Simulation summary

When hexagonal Ti6AlSiC4 (space group P-6m2) (at 4 GPa) is calculated with revPBE, the density of states within about 0.4 eV of the Fermi energy is 0.307 states/eV per atom.